Calculated properties

crystal, system, method, remark, result
zinc blende SiC, "Au at the C position (Au_C), charge state +1, free-carrier scattering neglected, defect concentration 1 × 10²⁰ cm⁻³", r²SCAN + T-matrix and Boltzmann transport, "this method missed its lab check on dopants that give free carriers; rough, as its electronic state depends on the k-points", average mass-only phonon-defect scattering rate at 2 THz 4.8 ns⁻¹; average mass-only phonon-defect scattering rate at 3 THz 68 ns⁻¹; average mass-only phonon-defect scattering rate at 4 THz 880 ns⁻¹; average mass-only phonon-defect scattering rate at 6 THz 130 ns⁻¹; average mass-only phonon-defect scattering rate at 8 THz 65 ns⁻¹; average mass-only phonon-defect scattering rate at 12 THz 79 ns⁻¹
β-Ga2O3, "K at the Ga position (K_Ga), octahedrally coordinated Ga site, q = -2, defect density 1e20 cm⁻³, without phonon-carrier scattering", PBEsol (partly with r²SCAN force constants) + T-matrix and Boltzmann transport, the same calculation in r2SCAN missed its lab check on dopants that give free carriers; the longest shear waves are probably too slow, average mass-only phonon-defect scattering rate at 1 THz 0.017 ns⁻¹